First-principles data

Calculations on CaRuO4 (Pbcn, No. 60) (for T = 300 K) with r2SCAN yield a phonon thermal conductivity along the a axis of 2.4 W/(m·K), a κ_lat (b axis) of 1.8 W/(m·K) and a phonon thermal conductivity parallel to c of 3.3 W/(m·K).
With r2SCAN+rVV10, we obtain for Cs2PtCl4 (cesium tetrachloroplatinate) (P4/mmm, No. 123) (for T = 300 K) a phonon thermal conductivity along the a axis of 0.75 W/(m·K), a κ_lat (b axis) of 0.75 W/(m·K) and a phonon thermal conductivity parallel to c of 0.96 W/(m·K).
Calculations on MgGa2SiN4 (I-42m) (at 300 K) with r2SCAN yield a lattice thermal conductivity κL of 86 W/(m·K), a lattice thermal conductivity κ_pure of isotopically pure material of 92 W/(m·K), a κph with boundary scattering for 100 nm grains of 27 W/(m·K), a lattice thermal diffusivity αL of 35 mm²/s, a ρc_v of 2.47 MJ/(m³ K) and an anharmonic phonon line width in % of frequency (heat-capacity-weighted average) of 0.37.
Calculations on MgHgS2 (Cm) (at 300 K) with r2SCAN yield a lattice thermal conductivity κL of 1.8 W/(m·K), a lattice thermal conductivity κ_pure of isotopically pure material of 1.9 W/(m·K), a κph with boundary scattering for 100 nm grains of 1.5 W/(m·K), a lattice thermal diffusivity αL of 1.2 mm²/s, a ρc_v of 1.55 MJ/(m³ K) and an anharmonic phonon line width in % of frequency (heat-capacity-weighted average) of 3.7.